(3 3 1) NaCl-type germanium monoarsenide surface | PBEsol | work function 4.7 eV
(10-14) CaNd3Te4 surface (#166) | r2SCAN | work function 3.1 eV
(1 0 1) KLiMgSbP surface (#129) | r2SCAN+rVV10 | work function 2.5 eV
(0 0 1) HfNb2Sn surface (#131) | PBEsol | work function 3.7 eV
(3 3 1) TiFeCo2 surface (#225) | r2SCAN | work function 3.9 eV
(01-15) SnTe4 surface (#166) | r2SCAN+rVV10 | work function 4.7 eV
(0 1 3) WCoB surface (#62), no spin | r2SCAN | work function 4.8 eV
TiV2B2N (Pmmn), (001) surface | r2SCAN | work function 3.3 eV
VNiBe2 (Fm-3m), (211) surface | PBEsol | work function 4.5 eV
(3 1 0) Hf5BN4 surface (#87) | r2SCAN | work function 2.6 eV
(1 1 0) CaNbPd6 surface (#225) | PBEsol | work function 4.0 eV
(1 1 4) scandium monosilicide surface (#141) | r2SCAN | work function 3.7 eV